Simulation summary

crystal & space group & system & method & remark & result \\
\hline
SiO$_2$(101) (α-cristobalite, 4.9 single silanols/nm²) & - & band of the antisymmetric C-H stretch of CH3 bonded to Al (6 modes per cell) at the reacting site after the step O-SiMe3* + [AlMe2(OiPr)]2 → O-Al2Me3(OiPr)2* + SiMe4 (earlier: SiMe3(NMe2) binds at O-H and loses NMe2 as HNMe2), 1.6 nm² cell & r²SCAN+rVV10 & such values missed their lab check in r2SCAN+rVV10; the product may have lower forms & harmonic wavenumber (intensity-weighted mean) 3070 cm-1; anharmonic wavenumber (Morse estimate) 2941 cm-1; harmonic wavenumber with D in place of H 2268 cm-1 \\
rutile TiO2 & P42/mnm & Pt on Ti's site, charge +2, spin 1, about C1 symmetry & r²SCAN on HSE06 geometries & - & net spin on all the O atoms 1.58 electrons; net spin on all the Pt atoms 0.52 electrons; net spin on all the Ti atoms -0.10 electrons \\
aqueous-phase [LaF$_2$(OH)(H$_2$O)$_5$] & - & distorted square antiprismatic, singlet & ωB97M-V/SMD//B3LYP-D4 with no outer waters & - & intrinsic atomic orbital charge on La 1.68 e; mean intrinsic atomic orbital charge per F ligand -0.70 e; mean intrinsic atomic orbital charge per water ligand 0.06 e; intrinsic atomic orbital charge on the hydroxide ligand -0.60 e; intrinsic atomic orbital charge on the most positive H 0.425 e \\
ordered AlSb$_{0.75}$As$_{0.25}$ & P-43m & F-for-As substitution (F$_{As}$), an ordered alloy & r²SCAN+rVV10 with HSE06 band edges & such peaks were too low in GaN & emission peak if radiative (electron capture at charge +2) 0.58 eV \\
WC & P-6m2 & Ar bound to the W vacancy, Ar next to 6 C and 7 W & r2SCAN & rough, from a coarse k-mesh & relaxation volume 6.9 Å³ \\
a-InGaO (In:Ga = 2:1) & - & O atom (bonded to 2 In and 1 Ga at 1.87 to 2.29 Å), defect-free, quenched sample 8 & r2SCAN & such values missed their lab check; a learned potential made the glass & quadrupole coupling C_Q of ¹⁷O 4.40 MHz; field-gradient asymmetry η 0.63 \\
bare (110) face of InP & - & surface P atom (bonded to 3 In, and to O of the adsorbate; 0.1 Å below the adsorbate-free surface's top heavy atom) beside adsorbed atomic O, coverage 0.68 per nm² & HSE06 ΔSCF on r²SCAN+rVV10 geometries & its lab check passed, but had no case like this & core-level P 2p3/2 binding energy (from the vacuum level of the adsorbate-free surface, calibrated to one measured line) 134.59 eV; core-level P 2p3/2 binding-energy shift (relative to the substrate's own line) 1.25 eV \\
amorphous Si3N4 with 4.3 NH2 and 4.3 NH per nm² & - & etch step (*N)SiF3 + HF(g) + HF(g) → *NH + HF(g) + SiF4(g) (HF breaking the last Si-N back bond, with a second HF as the proton's relay; once the site has reacted with 2 HF), at a site where one Si atom starts bonded to F at 1.58, F at 1.58, F at 1.58, N at 1.67 Å, 1.16 nm² cell & HSE06-D3(BJ)//r²SCAN+rVV10 & not checked against measurements; a proton is already shared or passed in the adsorbed state; one patch of a glass that a learned potential made; one site of one small amorphous model; the surface is metastable, as it has a lower form & co-adsorption energy of both molecules before reaction (negative if bound) -1.62 eV \\
gas-phase dissociation Co(CO)(NO)(NMe3)⁺ → Co(CO)(NMe3)⁺ + NO & - & - & ωB97M-V//ωB97X-D3(BJ) & not checked against measurements; the double hybrid and the other functionals disagree; spin-contaminated & dissociation energy at 0 K 0.80 eV \\
the reaction Mo((CH3)3CN)2(N(CH3)2)2* → Mo((CH3)3CN)(N(CH3)2)2* + (CH3)3CN* on Mo(110) precovered with 11.4 Si per nm² & - & 1.75 nm² cell & optB88-vdW//rev-vdW-DF2 & the same calculation in rev-vdW-DF2 missed its lab check on clean surfaces' barriers; the surface itself rearranges & activation barrier from the adsorbed reactant 0.89 eV; energy of the transition state relative to the gas-phase reactant -1.74 eV; energy of the transition state less that on the clean surface, both relative to the gas 2.50 eV \\
interfacial diffusion of W at the Rh(111)/TaN(0001) coincidence interface with Ta-terminated WC-type TaN & - & matched at 16:13 surface cells, rotated by 13.9°, TaN strained by 1.5% and 1.5% & PBEsol & the same calculation in r2SCAN missed its lab check; an idealized interface; metastable, as the host can rebuild around the defect & migration barrier of the pair of substitutional W and a vacancy on Rh sites (along [-101]) 2.62 eV; migration barrier of the pair of substitutional W and a vacancy on Rh sites (along [1-21]) 2.62 eV \\
β-Ga$_2$O$_3$ & C2/m & S–vacancy defect pair (S$_{O}$–V$_{O}$), in its lowest form at each charge & HSE06 & not checked against measurements & lowest principal value of the elastic dipole (positive if it expands the crystal) (charge +2, Fermi level at the valence band top) 11.4 eV; middle principal value of the elastic dipole (positive if it expands the crystal) (charge +2, Fermi level at the valence band top) 19.0 eV; highest principal value of the elastic dipole (positive if it expands the crystal) (charge +2, Fermi level at the valence band top) 25.3 eV \\
SiH$_3$CH$_3$(a) → SiH$_2$CH$_3$(a) + H(a) on Si-terminated Mo$_3$Si(110) predosed to a coverage of 11.1 C atoms/nm² & - & 1.35 nm² cell & r²SCAN+rVV10//rev-vdW-DF2 & the same calculation in rev-vdW-DF2 missed its lab check on clean surfaces' barriers; the layer has a lower arrangement that the search missed; the surface itself rearranges; counts from the reactant's rearranged layer; may include a further rebuilding of the surface; it binds differently on the clean surface & energy of the transition state less that on the clean surface, both relative to the gas 1.26 eV \\
reaction Mo((CH3)3CN)2(N(CH3)2)2(g) + 2 SiH3N(CH3)2(g) → MoSi2(s) + 2 CH3C(CH2)CH3(g) + 4 CH3NCH2(g) + 6 H2(g) + N2(g) & - & - & rev-vdW-DF2 & this method missed its lab check, putting depositions too far uphill & electronic reaction energy 5.13 eV; reaction free energy with each gas at 1 bar (200 °C) -2.56 eV; reaction free energy with each gas at 1 bar (300 °C) -3.90 eV; reaction free energy with each gas at 1 bar (400 °C) -5.26 eV \\
Si$_{32}$P$_4$O$_{74}$ model of phosphosilicate glass with one phosphorus atom per eight silicon atoms & - & reaction Si-O + H2S → Si-SH + H-O of one molecule with one Si-O bond, at one 1.62 Å bond picked for a low transition state, with the attacked Si bonded to 4 O, and the leaving O to 2 Si at an angle of 132° to the bond & r²SCAN+rVV10 & this method missed its lab check on reaction energies; the glass is a bond-switching model & reaction energy (from the free gas and the empty glass, negative if favourable) 0.38 eV \\
layered hexagonal phase of Al$_{0.67}$Sc$_{0.33}$N containing zinc at 2.08% and hafnium at 2.08% of the cation sites, constrained to stay flat & - & stress-free, one quasi-random Al30Sc16HfZnN48 cell & LDA & not checked against measurements & lattice constant a 3.417 Å; lattice constant c 4.255 Å \\